Crystal & Symmetry & Theory & Formation enthalpy [eV/atom] \\
\hline
YSbTe & P4/nmm & r2SCAN meta-GGA & -1.29 \\